{"formula": "Co segregated at the Σ5 (310)[001] symmetric tilt grain boundary in fcc Ir", "case": "Ir-site substitution, d = 0.6 Å from the GB plane, GB area per solute 0.94 nm²", "xc": "DFT-r2SCAN", "remark": "this method missed its lab check", "ΔE_seg (bulk Ir substitutional reference, negative = exothermic segregation) [eV]": 0.30}